- cluster of 3 Fe atoms on freestanding single-layer MoS2 with one S vacancy per 16 top-layer S sites: r2SCAN+rVV10 (remark: this method missed its lab check; reactions weren't searched for, so a lower one may exist) energy of the configuration with broken surface bonds relative to the lowest-energy intact one -0.97 eV
- single gallium adatom on the bare NiSi(010) surface indexed in the Pnma setting with b as the smallest lattice parameter: RPBE (remark: the same calculation in r2SCAN+rVV10 missed its lab check on barriers; probably depends on the cell's size; the thin slab distorts; the surface is metastable, as it has a lower form) hopping diffusion barrier E_hop along the lowest-barrier direction 0.499 eV, hopping barrier in the direction with the second-lowest diffusion barrier 0.817 eV
- galena (lead sulfide), germanium-on-lead substitution (Ge_Pb), with the pure elements as reservoirs: rev-vdW-DF2 with HSE06 band edges (remark: not checked against measurements) E_form (EF at midgap) 0.77 eV, favored charge state for the Fermi level at the gap center 0.00 e
- rutile GeO2 (P42/mnm), Ga on Ge's site next to Ga on Ge's site, charge 0, spin 1, about Cs symmetry, nucleus: Ga with 6 O at 1.87 to 2.08 Å, part of the defect, 2.04 Å from the atom with the most spin: PBEsol on HSE06 geometries (remark: not a gapped ground state in this method; the isotropic part lacks core polarization) isotropic hyperfine parameter a(⁶⁹Ga) -31.2 MHz, dipolar hyperfine coupling T(⁶⁹Ga) (A∥ = A_iso + 2T) -0.46 MHz
- the aqueous cleavage of the In-O bond of InCl2(H2O)-OIn(OH)2(H2O) (a cluster model of In2O3) by F⁻, 3 further explicit waters, etchant at 1 mol/L, a path on which the metal first binds the new group: PBE0-D3(BJ)/SMD//B3LYP-D4 (remark: this method missed its lab check; the metal has fewer neighbors than in many solids, so may react far more easily than its film; the metal may hold too few waters; ωB97M-V's barriers on metals are below measured ones; forms with a further bridge, which can be much lower, were left out) Gibbs free energy barrier at 25 °C (largest rise from the reactants or any preceding minimum) 36.9 kJ/mol, log10 of the pseudo-first-order Eyring rate constant per bond in s⁻¹ at 25 °C and 1 mol/L etchant 6.3
- gallium nitride, native gallium interstitial adjacent to a boron-on-gallium substitution (Ga_i–B_Ga), charge 0, spin 1/2, about Cs symmetry, nucleus: N with 4 Ga at 1.92 to 1.96 Å, 3.92 Å from the atom with the most spin, mean of 2 alike: r2SCAN on HSE06 geometries (remark: in a test radical the isotropic part was over 25% off the all-electron value) ¹⁴N Fermi contact hyperfine constant 12.0 MHz, ¹⁴N anisotropic hyperfine constant b (A∥ = a + 2b) 1.85 MHz
- ZrSiO4 (I41/amd), interstitial B, with the pure elements as reservoirs: rev-vdW-DF2 with HSE06 band edges (remark: a lower state may be missing; an unsure finite-size correction; not checked against measurements) E_form (EF at midgap) 1.56 eV, favored charge state for the Fermi level at the gap center 3 e
- Mg3CdTe4 (P-43m), N on Te's site, an ordered alloy: DD-RSH-CAM (remark: a charge may not be stable; a further charge may be stable; a lower state may be missing; this method missed its lab check) upper limit of the stable charge-state range 3 e
- O diffusion along the Σ13 (431)[-111] symmetric tilt grain boundary in bcc W: r²SCAN (remark: this method missed its lab check) energy difference between substitutional O and the most stable state of O there 0.99 eV, energy of the O interstitial relative to the lowest-energy O configuration there 0.00 eV
- low-cristobalite SiO2(101) (single-silanol coverage: 4.9 nm⁻²), band of the O-H stretch of OH bonded to Si (the lower in wavenumber of 2 such; one mode per cell) at the reacting site after the step O-SiMe3* + Si2Cl6 → O-Si(SiCl3)Cl2* + SiMe3Cl (earlier: SiMe3(NMe2) binds at O-H and loses NMe2 as HNMe2; SiCl3 = trichlorosilyl), 1.6 nm² cell: rev-vdW-DF2 (remark: not checked against measurements; the product may have lower forms) infrared intensity I⊥ (per cell, field perpendicular to the surface plane) 3.4 km/mol
- gas-phase insertion transition state [Sn(CH3)4···SiF2]‡ leading to Sn(SiF2CH3)(CH3)3, singlet path: ωB97X-D3(BJ) breaking Sn–C bond length 2.44 Å, Mayer bond order of the breaking Sn–C bond 0.45, d(Sn–Si) of the forming bond 2.65 Å, BO_Mayer(Sn–Si) of the forming bond 0.63, d(Si–C) of the forming bond 2.17 Å, BO_Mayer(Si–C) of the forming bond 0.66
- (11-20) face of 4H-SiC, initially bare, after uptake of 3.7 H per square nanometre, reaction H(g) → H(surface), 1.07 nm² cell: rev-vdW-DF2//r2SCAN+rVV10 (remark: r2SCAN+rVV10 missed its lab check on metals) mean differential reaction energy over the range from zero to this coverage -3.64 eV
- β-Ga2O3(010), hydroxylated, terminal OH 5.8 nm⁻², bridging OH 5.8 nm⁻², reaction O-H* + GaMe2Cl → O-GaMeCl* + CH4 (first ligand exchange), 1.37 nm² cell: ωB97M-V//r2SCAN+rVV10 (remark: r2SCAN+rVV10 missed its lab check on barriers; a lower path may exist) energy barrier measured from the adsorbed state 1.49 eV, transition state energy with respect to the isolated reactants -0.13 eV, reverse barrier height with respect to the products in their adsorbed state 1.48 eV
- barium-doped tetragonal Hf0.5Zr0.5O2 (space group P42/nmc) with Ba on 6.25% of its cation sites and compensating vacancies on 3.12% of its O sites, clamped to the polar phase's (111) plane at -2% biaxial strain, in its own lowest orientation, one quasi-random Hf15Zr15Ba2O62 cell: HSE06 on r2SCAN+rVV10 geometries (remark: the same calculation in r2SCAN+rVV10 missed its lab check; the tetragonal cell is distorted, and is tetragonal only on average) ΔE relative to the polar Pca2_1 film -36.1 meV per formula unit
- Si dangling bond with N_3 back-bonding and an added H, near the Si3N4/GaN interface on the polar faces, 1.0 Å into the amorphous Si3N4 from interface 2, the N face, (000-1), of GaN against Si3N4: HSE (remark: one site in one model; shallow levels aren't counted; a lower structure may be missing; a form with H as a separate proton is probably lower) stable charge state across the GaN band gap 0.00 e
- pristine (-111) facet of m-HfO2, O atom (bonded to C, and to Hf of the surface; O-C 1.17 Å, O-surface Hf 2.41 Å; one of 2 alike) of intact adsorbed W(CO)6, coverage 0.76 per nm²: PBEsol ΔSCF on r2SCAN+rVV10 geometries (remark: its lab check passed, but had no case like this) BE(O 1s) relative to E_vac of the surface prior to adsorption (single-line experimental calibration) 538.28 eV, EB(O 1s) − EB(substrate O 1s) 2.63 eV